First-principles data

Q: What does rev-vdW-DF2//r2SCAN+rVV10 give for the reaction H(surface) + HI(g) → I(surface) + H2(g) on H-terminated Si(111) surface, one H atop each top Si atom, after I substitution of 7.8 H nm⁻² (periodic surface cell, 1.15 nm² in area) (remark: r2SCAN+rVV10 missed its lab check on metals)?
A: The mean ΔE_rxn from zero up to this coverage is -0.67 eV and the average reaction energy from 5.2 per nm² to this coverage is -0.32 eV.

Q: What does ωB97M-V//PBE0-D3(BJ) give for the gas-phase reaction Ta(O)Et3 → Ta(O)HEt2 + C2H4 (remark: not checked against measurements)?
A: The enthalpy of reaction at 298 K is 124.5 kJ/mol, the ΔG (298 K, 1 bar) is 84 kJ/mol, the ΔG (500 K, 1 bar) is 54 kJ/mol and the ΔG (700 K, 1 bar) is 24 kJ/mol.

Task: estimate the LDA on r2SCAN+rVV10 geometries result for a freestanding HfO2 membrane with (001) faces and 8 cation layers, derived from the polar oIII polymorph (Pca2_1) (polar axis along c, uptake of 2 H2O per face per 26 Å² cell, face polarity as cut) (remark: not checked against measurements; the film left that phase as it relaxed, and what it became depends on the search).
Answer: surface excess energy per unit area relative to the parent crystal and gaseous H2O at 0 K, averaged over both sides -0.638 J m⁻² and energy above the monoclinic bulk (space group P21/c), with H2O referenced to the free molecule at 0 K -81.8 meV per cation

Task: estimate the r2SCAN+rVV10 result for the band of the O-H stretch of hydrogen-bonded OH bonded to Si (the lower in wavenumber of 2 such; one mode per cell) at the reacting site before the step O-H* + Hf(NEtMe)4 → O-Hf(NEtMe)3* + HNEtMe on amorphous SiO2 surface carrying 4.1 × 10¹⁴ OH/cm² (computational cell 1.5 nm² in area) (remark: not checked against measurements; one small patch, and a learned potential made the glass).
Answer: out-of-plane IR intensity per cell 0.1 km/mol

Q: What does optB88-vdW//rev-vdW-DF2 give for NO adsorbed on Si-terminated ZrSi2(021) (axes c < a < b) (remark: the same calculation in rev-vdW-DF2 missed its lab check on binding energies; the surface itself rearranges)?
A: The ΔG of adsorption at 200 °C and a pressure of 10 Pa, harmonic adsorbate model is -1.73 eV, the ΔG of adsorption at 300 °C and a pressure of 10 Pa, harmonic adsorbate model is -1.47 eV and the ΔG of adsorption at 400 °C and a pressure of 10 Pa, harmonic adsorbate model is -1.21 eV.

Task: estimate the HSE06 ΔSCF on r2SCAN+rVV10 geometries result for a Si atom (in C3H9Si; bonded to 3 C, and to O of the surface) of the adsorbed product of the step O-H* + SiMe3(NMe2) → O-SiMe3* + HNMe2 on anatase TiO2(001) hydroxylated to 4.7 terminal OH groups/nm² (adsorbate coverage of 0.78 per nm²) (remark: not checked against measurements; the real surface's full reconstruction is left out; the product may have lower forms).
Answer: Si 2p3/2 BE shift relative to gas-phase TMSDMA (Si bonded to N and 3 C) 0.13 eV

Q: What does harmonic transition-state theory on rev-vdW-DF2 give for the dissociation step *CC(O)O → *CO2 + *C on the (111) facet of Ir (remark: this method missed its lab check on barriers)?
A: The log10 of the forward rate constant in s⁻¹ at 200 °C is 8.1, the log10 of the forward rate constant in s⁻¹ at 300 °C is 9.1, the log10 of the forward rate constant in s⁻¹ at 400 °C is 9.8 and the log10(k_rev/s⁻¹) at 300 °C, per site at unit coverages is 4.7.

Q: What does detailed balance with unit sticking on rev-vdW-DF2 give for C2H2(ads) on Ti5Si3(0001) with Si/Ti termination (remark: this method missed its lab check on binding energies; the program warned about an electronic state)?
A: The log10 of the rate constant for desorption in s⁻¹ at 200 °C is -28.9, the log10 of the rate constant for desorption in s⁻¹ at 300 °C is -20.9 and the log10 of the rate constant for desorption in s⁻¹ at 400 °C is -15.2.

Task: estimate the transition-state theory on optB88-vdW//r2SCAN+rVV10 result for the reaction Ru(EtCp)2 → C14H17Ru* + H* (by C-H scission; Ru(EtCp)2 = bis(ethylcyclopentadienyl)ruthenium) at a full inhibitor layer of pivalic acid (bound by tBuCOOH → C5H9O2* + ½ H2; 3.4 per nm²), less one molecule per cell, on bare Cu(111) surface (1.48 nm² periodic slab, gas held at 10 Pa) (remark: not checked against measurements; the inhibitors move aside, over an unknown barrier; with estimated vibrations).
Answer: Arrhenius activation energy referenced to the adsorbed state at 250 °C 1.05 eV, log10 of the rate constant from the adsorbed state in s⁻¹ at 250 °C 3.8, log10 kr (reverse reaction, kr in s⁻¹) at 250 °C 6.8 and log10 of the fraction of impinging molecules that react at 250 °C -7.9

Q: What does ωB97M-V/SMD//B3LYP-D4 give for the aqueous cleavage of the Si-O bond of Si(OH)2-O in the ring Si(OH)2O(SiH2O)2 (a cluster model of strained SiO2) by water (in neat water with 3 additional explicit waters, associative route) (remark: this method missed its lab check)?
A: The Gibbs energy of activation at 25 °C taken as the largest increase from the reactants or any preceding minimum is 82.4 kJ/mol and the per-bond log10 TST rate (rate in s⁻¹) in water alone at T = 25 °C is -1.6.

Task: estimate the optB88-vdW//rev-vdW-DF2 result for CH2CH2OH* on Ru(0001) at an EtCp precoverage of 1.9 nm⁻² (slab area 1.59 × 10⁻¹⁴ cm² per cell) (remark: the same calculation in rev-vdW-DF2 missed its lab check on clean surfaces; the clean surface's cell may differ in width).
Answer: E_ads − E_ads(clean surface), positive if weaker 0.18 eV

Q: What does PBE0-D3(BJ)//ωB97X-D3(BJ) give for the gas-phase reaction Al(CH3CH(CH3)O)(CH3)2 + SiH(OSiH3)3 → Al(Si(OSiH3)3)(CH3CH(CH3)O)(CH3) + CH4 (second reactant: a molecular model of a hydride; surface modeled: silica) (remark: not checked against measurements)?
A: The ΔH_rxn at 298 K is -4.1 kJ/mol.

Task: estimate the HSE06 result for V_O near the HfO2/Si(001) interface (lower Si(001)/a-HfO2 interface (interface 2), 5.2 Å into the a-HfO2, site bonded to 3 Hf) (remark: one site in one model; one charge is only metastable; the glass itself may hold the carrier; the defect moves or rebonds away from this site; a nearby site is lower; a lower structure may be missing; this method missed its lab check).
Answer: thermodynamic transition level ε(+2/0) relative to the Si valence band maximum 1.80 eV, energy from the +2/0 defect level up to the conduction band minimum of silicon -0.67 eV, +2/0 trap level above the valence band edge of amorphous HfO2 4.49 eV and E_CBM(a-HfO2) − ε(+2/0) 1.07 eV

Q: What does ωB97X-D3(BJ) give for a gas-phase ligand-exchange intermediate (reactants RhF6 + SiH2Cl2, products RhClF5 + SiH2ClF) (quartet, whose only reacting bonds are the old Rh-F and the new Si-F, off the path)?
A: The Rh–F distance (bond broken in the reaction) is 2.12 Å, the bond order (Mayer) of the Rh–F bond broken on going from reactants to products is 0.27, the Si–Cl distance (bond broken in the reaction) is 3.37 Å, the bond order (Mayer) of the Si–Cl bond broken on going from reactants to products is 0.05, the Rh-Cl bond distance (bond that forms during the reaction) is 4.92 Å and the Rh-Cl Mayer bond order (bond formed by the reaction) is 0.00.

Task: estimate the r2SCAN+rVV10 result for rock salt Al0.75Sc0.25N with Hf on 18.8% of the cation sites and compensating vacancies on 6.25% of the cation sites (stress-free, one quasi-random Al24Sc12Hf9N48 cell).
Answer: volume/cation 19.78 Å³

Q: What does LDA give for polar orthorhombic (Pca21) Hf0.25Zr0.75O2 with Ce on 3.12% of the cation sites (stress-free, one quasi-random Zr24Hf7CeO64 cell) (remark: not checked against measurements)?
A: The arithmetic mean of the Voigt and Reuss bulk moduli is 226 GPa and the Hill average of the shear modulus, μH is 110 GPa.

Q: What does PBEsol ΔSCF on r2SCAN+rVV10 geometries give for a C atom (bonded to 2 H, C and S) of intact adsorbed BuSH on pristine Rh(111) (adsorbate coverage of 1.01 per nm²) (remark: its lab check passed, but had no case like this; at best metastable, as a reacted form is lower)?
A: The C 1s BE (vs. EF, one-point calibration to experiment) is 284.98 eV.

Q: What does r2SCAN+rVV10 + transition-state theory with a kT/h prefactor give for a near-interface Ge dangling-bond defect backed by one Ge and two Si at SiO2 on relaxed Si0.5Ge0.5(001) (0.9 Å into the Si0.5Ge0.5 from interface 1, total charge 0, reaction: Ge• + HF → Ge-F + H) (remark: one path at one site in one model; the released atom ends up bonded, not free; the products have a lower arrangement; not checked against measurements)?
A: The log10 kr (s⁻¹, ZPE-corrected, T = 125 °C) is 2.4 and the log10 kr (s⁻¹, ZPE-corrected, T = 400 °C) is 6.9.

Q: What does CCSD(T)//ωB97X-D3(BJ) give for gaseous RuF3Cl (name: chlorotrifluororuthenium) (remark: not checked against measurements; a ground state's spin is unsure; an electronic state is unsure)?
A: The vertical ionization potential is 12.02 eV.

Task: estimate the ωB97M(2)//PBE0-D3(BJ) result for the gas-phase reaction Fe(acac)3 + H2O → Fe(OH)(acac)2 + Hacac (acac: acetylacetonato) (remark: not checked against measurements; a ground state's spin is unsure).
Answer: enthalpy of reaction at 298 K 60.1 kJ/mol

Q: What does optB88-vdW//r2SCAN+rVV10 give for the reaction Ru(tmm)(CO)3 → C7H5O3Ru* + H* (by C-H scission; Ru(tmm)(CO)3 = tricarbonyl(trimethylenemethane)ruthenium) at a full inhibitor layer of butanal (bound by butanal → C4H7O* + ½ H2; 4.0 per nm²) on bare W(110) surface (1.48 nm² of surface per supercell) (remark: not checked against measurements; the inhibitors move aside, over an unknown barrier)?
A: The reaction energy to the adsorbed products, relative to the separated reactants is 1.30 eV.

Q: What does ωB97M-V//ωB97X-D3(BJ) give for the gas-phase fragmentation reaction [WCl4(OH)]⁺ → [OH]⁺ + WCl4 (remark: not checked against measurements)?
A: The D(0 K) is 7.88 eV.

Task: estimate the B2GP-PLYP-D3(BJ)//ωB97X-D3(BJ) result for dissociative ionization of gaseous ZrOCl into ZrO + Cl⁺ + 2 e⁻ by electron impact (remark: not checked against measurements; a ground state's spin is unsure).
Answer: minimum energy thermochemically required for the reaction at 0 K 17.74 eV

Task: estimate the r2SCAN+rVV10 + transition-state theory with a kT/h prefactor result for a normal In-O bond near the amorphous SiO2/amorphous InGaZnO4 interface (model 2) (0.4 Å into the amorphous SiO2 from interface 1, total charge 0, reaction: among the atoms of In-O + HCl, a step that breaks In-O, In-O and In-O and forms In-O, In-O, In-Cl and Zn-O) (remark: one path at one site in one model; a more direct path may be much lower; an end point may not be fully relaxed; may include a change elsewhere in the stack; not checked against measurements).
Answer: log10 of the forward rate per second (at 125 °C) 5.7, log10 of the forward rate per second (at 400 °C) 8.9, log10 of the reverse rate per second (at 125 °C) 6.3 and log10 of the reverse rate per second (at 400 °C) 9.3